Simulation summary

Formula	Method	Remark	Net moment [μB per atom]
BiI3-type iron trichloride	r²SCAN	not the ground state	1.25